Simulation summary

r2SCAN+D3(BJ) run on SrCaBi4O8 (space group Cm), (100) biaxial strain, ε = -1.2% finished: strain energy per atom = 1.461 meV/atom, half-trace of the in-plane stress tensor (compression negative) = -1.135 GPa
r2SCAN run on Na2CdSnS4 (space group I-4), +1.12% [110]/[001] shear strain finished: strain energy per atom = 0.175 meV/atom, stress in shear = 0.188 GPa
r2SCAN+rVV10 run on NaCuHgSnSe4 (space group I-4), (110) biaxial strain, ε = -2.4% finished: strain energy per atom = 7.563 meV/atom, half-trace of the in-plane stress tensor (compression negative) = -1.854 GPa
PET-OMat-S (machine-learned potential) run on rock-salt hafnium mononitride (space group Fm-3m), (111) biaxial strain, ε = +1% finished: strain energy per atom = 2.894 meV/atom, half-trace of the in-plane stress tensor (compression negative) = 3.954 GPa
SCAN+rVV10 run on YSH (space group P63/mmc), +2% biaxial strain in the (11-20) plane finished: strain energy per atom = 6.721 meV/atom, half-trace of the in-plane stress tensor (compression negative) = 4.037 GPa
PET-OMat-S (machine-learned potential) run on monoclinic hafnium molybdate (space group C2/c), +3% [100] uniaxial strain, lateral dimensions fixed finished: strain energy per atom = 6.018 meV/atom, applied uniaxial stress (σ > 0 for tension) = 4.687 GPa
SCAN+rVV10 run on GeSi5 (space group P3m1), (0001) biaxial strain, ε = -2.25% finished: strain energy per atom = 15.76 meV/atom, half-trace of the in-plane stress tensor (compression negative) = -5.623 GPa
MEAM (force field) run on L12 MnNi3 (space group Pm-3m), -1% [001] uniaxial strain finished: strain energy per atom = 0.460 meV/atom, applied uniaxial stress (σ > 0 for tension) = -1.299 GPa
PBEsol run on rutile GeO2 (space group P42/mnm), +1.8% shear strain between [001] and [100] finished: strain energy per atom = 1.352 meV/atom, stress in shear = 2.549 GPa
rigid-ion Morse (force field) run on MgZnO2 (space group P4/nmm), -3% biaxial strain in the (001) plane, other dimensions held finished: strain energy per atom = 25.18 meV/atom, half-trace of the in-plane stress tensor (compression negative) = -16.00 GPa
PET-OMat-S (machine-learned potential) run on D019 Fe3Sn (space group P6_3/mmc), +1% [1-100] uniaxial strain, lateral dimensions fixed finished: strain energy per atom = 0.824 meV/atom, applied uniaxial stress (σ > 0 for tension) = 1.883 GPa
rMS-RPBEl run on HfSi5C6 (space group R3), (0001) biaxial strain, ε = -3% finished: strain energy per atom = 32.25 meV/atom, half-trace of the in-plane stress tensor (compression negative) = -15.56 GPa
PET-MAD-S 1.6 (machine-learned potential) run on 3C-silicon carbide, +1.5% [110]/[001] shear strain finished: strain energy per atom = 1.711 meV/atom, stress in shear = 3.473 GPa
PBEsol run on Zr3TiO8 (space group P-43m), +1.6% biaxial strain in the (001) plane finished: strain energy per atom = 7.092 meV/atom, half-trace of the in-plane stress tensor (compression negative) = 6.433 GPa
PBEsol run on Ca2Cd3Se4Te (space group Cm), +1.5% [100] uniaxial strain finished: strain energy per atom = 1.268 meV/atom, applied uniaxial stress (σ > 0 for tension) = 1.087 GPa
r2SCAN run on In4GaAsSb4 (space group Imm2), +2.4% biaxial strain in the (001) plane, other dimensions held finished: strain energy per atom = 11.63 meV/atom, half-trace of the in-plane stress tensor (compression negative) = 2.257 GPa